* Eu3Pd4In4 (space group I-43m): DFT (PBEsol) DOS within ~0.4 eV of EF 1.477 states/eV per atom, spin polarization P close to the Fermi level 64.08 %, maximum spin magnetic moment on a single atom 6.597 μB